Calculated properties

Task: estimate the result of a collision-limit estimate on r2SCAN-D4//PBE0-D3(BJ) for the gas-phase reaction InMeF2 → InMeF + F (remark: not checked against measurements).
Answer: maximum possible log10 k∞ at 200 °C, k∞ in s⁻¹ -33.2, maximum possible log10 k∞ at 300 °C, k∞ in s⁻¹ -24.4 and maximum possible log10 k∞ at 400 °C, k∞ in s⁻¹ -18.2